DFT results

| Formula | Space group | System | Functional | Mean isomer shift δ (vs. α-Fe) [mm/s] |
|---|---|---|---|---|
| orthorhombic Fe6 Ti5 Zr1 | #65 | 57Fe Mössbauer parameters | r²SCAN | -0.25 |
| orthorhombic Fe6 Sc1 Ti5 | #71 | 57Fe Mössbauer parameters | r²SCAN | -0.26 |
| triclinic C12H12Fe2O8S2 | #2 | 57Fe Mössbauer parameters | r2SCAN+rVV10 | -0.21 |
| hexagonal Fe17 Yb2 | #194 | 57Fe Mössbauer parameters | r²SCAN | -0.06 |
| orthorhombic Fe5 Mn1 Ti6 | #65 | 57Fe Mössbauer parameters | r²SCAN | -0.28 |